Calculated properties

1. amorphous SiO2 with 4.1 OH per nm², Si atom (in a molecule with no bond to the surface; bonded to F and 3 C) of intact adsorbed SiMe3F, coverage 0.69 per nm²: r²SCAN+rVV10 (remark: one small patch, and a learned potential made the glass; the surface is metastable, as it has a lower form) r(Si-F) 1.65 Å, r(Si-C) 1.85 Å, height h above the top non-H atom of the adsorbate-free slab -0.3 Å